First-principles data

Q: What does r2SCAN+rVV10 give for K3AuSe2 [R-3c]?
A: The E_hull is 0.0 meV per atom, the cohesion energy is 3.09 eV atom⁻¹, the density is 3.85 g/cm³ and the DFT+SOC formation energy is -1.089 eV atom⁻¹.

Task: estimate the HSE06 hybrid DFT result for Bi3O2(PO4)2 [P-1].
Answer: maximum absolute local magnetic moment on O (atomic-sphere integration) 0.35 μ_B

Q: What does r2SCAN+rVV10 give for Li2BaCl4 [I-42d]?
A: The average Bader volume of Li is 3.7 Å3, the average Bader volume of Ba is 25.8 Å3 and the average Bader volume of Cl is 35.1 Å3.

Q: What does r2SCAN meta-GGA give for SrIr2Si2 [Fddd]?
A: The bulk elastic modulus is 131 GPa.